Calculations on aqueous-phase scission of the silicon–oxygen bond in SiF₃-OSi(OH)₂F (a molecular model for SiO₂) by the OH⁻ ion (1 M etchant, 3 more waters treated explicitly, associative channel, distinct from the lowest-lying path found) with ωB97M-V/SMD//B3LYP-D4 (remark: this method missed its lab check; the vibrations don't confirm a saddle) yield a Gibbs free energy barrier at 25 °C (largest rise from the reactants or any preceding minimum) of 70.3 kJ mol⁻¹.
Calculations on the reaction RuCl2(CO)3(g) + 2/3 SiH3CH3(g) → Ru(s) + 2/3 SiCl3CH3(g) + 3 CO(g) + H2(g) with CCSD(T) with measured sublimation enthalpies yield a ΔH(298 K) of reaction of -0.83 eV.
With r2SCAN on PBEsol geometries, we obtain for randomly placed C atoms on Si sites in CoSi2 (space group Fm-3m) (2.9 per 100 lattice sites, or 4% of the Si sites) (remark: many defects may have changed form on relaxing) an approximate relative contribution of cobalt to the PDOS at E_F of 79 %, an approximate relative contribution of silicon to the PDOS at E_F of 20 % and an approximate relative contribution of carbon to the PDOS at E_F of 1 %.
Calculations on fluorine at the (110) twist boundary (Σ3) of bcc molybdenum (solute concentration per unit boundary area: 1.19 nm⁻²) with r²SCAN (remark: this method missed its lab check) yield an E_seg at the most stable site (reference: most stable site in bulk Mo, negative = bound) of -0.83 eV.
With GGA-PBEsol, we obtain for the 8-formula-unit perovskite BaTiO₃ cell containing 1 Mg and 2 Ta in place of Ti atoms (lowest-energy configuration found, zero stress, space group Cm, pseudocubic axes with a ≤ b ≤ c) (remark: not checked against measurements) an a-axis lattice constant of 4.017 Å, a unit cell parameter b of 4.024 Å, a lattice parameter c of 4.024 Å, a volume per formula unit of 65.06 Å3, a mean interoctahedral B–X–B bond angle of 174.8 ° and a maximum deviation of the cell angles from 90° of 0.1 °.
With LAK on r2SCAN geometries, we obtain for an O atom (bonded to 3 In; 3.88 Å from the defect) at an O vacancy holding one H (charge -1; as H on metal; the missing O was bonded to 3 In; nearest metals In at 2.0 Å, In at 2.0 Å, In at 2.2 Å, In at 3.3 Å and In at 3.8 Å) in amorphous In-Zn oxide (In:Zn = 2:1) (remark: such values missed their lab check; a learned potential made the glass; the structure isn't a minimum in HSE06; it may ionize in a larger cell; metals trap two of the electrons, and in HSE06 such forms are almost never as stable as charge +1; includes a lasting rearrangement of the glass) a C_Q(¹⁷O) of 3.69 MHz.
Calculations on Lu2MgGe2 (space group P4/mbm) (r2SCAN structure) with r2SCAN + Boltzmann transport with a constant mean free path (remark: this method missed its lab check; the bands' parts of the mean Hall coefficient nearly cancel, so unequal scattering could change even its sign) yield an ordinary Hall coefficient for B ∥ a and ω_cτ ≪ 1 at 295 K (R_H < 0 for electrons) of -2.36 ×10⁻¹⁰ m³/C, an ordinary Hall coefficient R_0 in the low-field limit (T = 295 K, H ∥ c, negative for electrons) of 15.2 ×10⁻¹⁰ m³/C and an orientation-averaged normal Hall coefficient at 295 K (low field, negative for n-type conduction) of 3.50 ×10⁻¹⁰ m³/C.
Calculations on orthorhombic MoB with r²SCAN (remark: not checked against measurements) yield a squared Drude plasma frequency (ħω_p)² along a of 37.6 eV², a squared Drude plasma frequency (ħω_p)² along b of 45.6 eV² and a squared Drude plasma frequency (ħω_p)² along c of 58.6 eV².
With LAK on r2SCAN geometries, we obtain for an O atom (bonded to 1 In and 4 Zn; 2.91 Å from the defect) at an O vacancy holding two H (charge +2; as one H on metal and a hydroxyl; the missing O was bonded to 2 In, 1 Ga and 1 Zn; nearest metals In at 2.0 Å, In at 2.2 Å, Ga at 2.2 Å, Zn at 2.9 Å and Ga at 3.4 Å) in non-crystalline In–Ga–Zn oxide with [In]:[Ga]:[Zn] = 3:1:2 (remark: such values missed their lab check; a learned potential made the glass) a C_Q(¹⁷O) of 1.45 MHz.
Calculations on the aqueous equilibrium [Ni(C2H4NO2)(H2O)4]⁺ ⇌ [Ni(C2H4NO2)(OH)(H2O)3] + H⁺ (ligand, in any protonation state: glycinate) with PBE0-D3(BJ)/SMD//B3LYP-D4 with 12 explicit outer waters (remark: the same calculation in ωB97M-V/SMD missed its lab check; the method's mean absolute error on like measurements is 2.2 log units) yield a pK_a at 25 °C of 8.0.
Calculations on V_O with NH added, near the amorphous HfO₂/amorphous In₂O₃ interface (1.3 Å from interface 1 on the amorphous In₂O₃ side) with TASK (remark: one site in one model; a metastable level in HSE06; the glass itself may hold the carrier; the passivant doesn't stay bonded at the defect; a nearby site is lower; a lower state of another sort isn't counted; includes a wider rearrangement of the stack; its depth differs with its charge; the same calculation in HSE06 missed its lab check) yield a thermodynamic transition level ε(+4/+3) relative to the valence band maximum of amorphous In₂O₃ of 1.18 eV and a thermodynamic transition level ε(+3/+2) relative to the valence band maximum of amorphous In₂O₃ of 0.86 eV.
With HSE06 (partly with r2SCAN force constants) + T-matrix and Boltzmann transport, we obtain for phosphorus at the carbon position (P_{C}) in 4H-SiC (space group P6₃mc, No. 186) (4H, C(k) site, q = +1, defect concentration 1×10²⁰ cm⁻³, free-carrier scattering neglected) (remark: the same calculation in r2SCAN missed its lab check on dopants that give free carriers; the defect's scattering is probably a little low) a mean defect scattering rate of 2 THz phonons of 0.060 ns⁻¹, a mean defect scattering rate of 3 THz phonons of 0.35 ns⁻¹, a mean defect scattering rate of 4 THz phonons of 1.4 ns⁻¹, a mean defect scattering rate of 6 THz phonons of 25 ns⁻¹, a mean defect scattering rate of 8 THz phonons of 140 ns⁻¹ and a mean defect scattering rate of 12 THz phonons of 70 ns⁻¹.
Calculations on the reaction Zr(CH3)2* + F* + CH4(g) → Zr(CH3)3* + HF(g) at a top Zr atom (originally bonded to 6 F) on β-phase ZrF₄(100) (1.54 nm² surface cell) with rev-vdW-DF2//r2SCAN+rVV10 (remark: not checked against measurements) yield a reaction energy of ligand uptake of 3.04 eV.
Calculations on the gas-phase reaction AlBr3(OMe2) → AlBr3 + Me2O with a collision-limit estimate on ωB97M(2)//PBE0-D3(BJ) (remark: not checked against measurements) yield a log10(k∞,max/s⁻¹) at 200 °C of 3.5, a log10(k∞,max/s⁻¹) at 300 °C of 6.1 and a log10(k∞,max/s⁻¹) at 400 °C of 7.8.
With CCSD(T)//ωB97X-D3(BJ), we obtain for the gas-phase ion-pair formation e⁻ + SiMe(OMe)2 → SiMe(OMe)⁺ + OCH3⁻ + e⁻ (remark: not checked against measurements) a thermodynamic threshold (T = 0 K) of 9.78 eV.
Calculations on H_i defect in amorphous Ga-Zn oxide, cation ratio Ga:Zn = 1:5 (150-atom supercell, sample 6, E_F at the CBM, referenced to ½H₂) with DD-PBE0 (remark: a learned potential made the glass; not checked against measurements; corrected for the glass's own relaxation) yield a lowest defect formation energy over all sites, charge state +1 of -0.55 eV.
With transition-state theory on HSE06-D3(BJ)//r2SCAN+rVV10, we obtain for the reaction CH3* + H* → CH4(g) (recombinative desorption) at two top atoms that surface each other across a trough (Si-CH3 and Si-H) on H-terminated Si(110) except at the reaction site (1.25 nm² surface cell) (remark: r2SCAN+rVV10 missed its lab check on barriers) a log₁₀ of the first-order rate constant for crossing the barrier from the start of the path, in s⁻¹, at 400 °C of -8.4, a log₁₀ of the first-order rate constant for crossing the barrier from the start of the path, in s⁻¹, at 600 °C of -3.4, a log₁₀ of the first-order rate constant for crossing the barrier from the start of the path, in s⁻¹, at 800 °C of -0.2 and a log₁₀ of the first-order rate constant for crossing the barrier from the start of the path, in s⁻¹, at 1000 °C of 1.9.
Calculations on an O vacancy in a stack of monoclinic HfO2(001) between TiN(111) electrodes (2.1 Å from the electrode's outer plane at interface 1, at a site bonded to 2 Hf + 1 Ti, 6.3×10¹³ per cm²) with GGA-PBEsol (remark: one site in one model; not checked against measurements) yield a defect formation energy at the electrode Fermi level, referenced to O₂ molecules of 5.84 eV, an energy of O uptake by the electrode from this site onto an interior N site, the N relocating towards or into the interface (negative when downhill) of 5.68 eV, a ΔE(O at this site + existing V_N in electrode → O on the N site), negative if downhill of 1.28 eV and an energy to move O from this site to the nearer interface (negative if favorable) of 0.72 eV.
Calculations on the gas-phase reaction TaCl4(NHEt) → TaHCl4 + HN=CHMe with ωB97M(2)//PBE0-D3(BJ) (remark: not checked against measurements; the saddle lies below the separated products) yield a ΔH‡ (298 K), one step of 156.3 kJ mol⁻¹.
With B3LYP-D4/C-PCM with 12 explicit outer waters, we obtain for aqueous [TeO(OH)5]⁻ (octahedral, singlet) a ⟨r(Te–O_oxo)⟩ of 1.884 Å, a mean Te–O(hydroxo) distance of 1.992 Å, an avg. no. of H-bonds donated to outer H₂O of 4.7 and an average number of solute–outer water hydrogen bonds with the solute as acceptor of 7.7.
Calculations on a carbon interstitial next to hydrogen at an interstitial site (Cᵢ–Hᵢ) in cubic diamond (C) (charge -1, atom: C with 1 H at 1.01 Å and 3 C at 1.31 to 1.44 Å, part of the defect) with PBEsol ΔSCF on r2SCAN geometries (remark: such values missed their lab check; it made C-H's shift too negative) yield a C 1s core-level binding energy shift from the defect-free crystal of -3.78 eV.
Calculations on an adlayer of atomic N on Mo/N-terminated β-Mo2N(001) (surface cell area 1.08 nm²) with rev-vdW-DF2 (remark: not checked against measurements) yield a mean reaction energy per adsorbate for forming the adlayer from N₂(g), at 16.7 nm⁻² of -0.28 eV.
Calculations on Cd at the fcc Al Σ5 (210)[001] symmetric tilt GB (area per solute atom of 0.89 nm²) with RPBE (remark: only its sign in r2SCAN was checked against measurements) yield a Rice-Wang strengthening energy per solute atom (positive = strengthening, negative = embrittling), solute left at its as-cleaved site of -0.41 eV.
Calculations on a Ga atom (neighbours O at 1.90, 1.91, 1.91 and 2.01 Å; H at 1.73 Å; nearest metal Zn at 3.05 Å; 1.73 Å from the defect) at an O vacancy holding one H (charge +1; as H on metal; the missing O was bonded to 3 In and 1 Ga; nearest metals Ga at 1.9 Å, In at 2.2 Å, In at 2.4 Å, In at 2.6 Å and Ga at 3.6 Å) in InGaZnO₄ in the amorphous phase with r²SCAN (remark: not checked against measurements; a learned potential made the glass; without the cell's charged background, about 0.2 eV higher per unit of positive charge; with the core hole its sign may differ) yield an initial-state Ga 1s binding energy relative to the average for gallium in the defect-free film of 0.65 eV and an initial-state ΔBE(Ga 1s) vs. the same atom without the defect of 0.33 eV.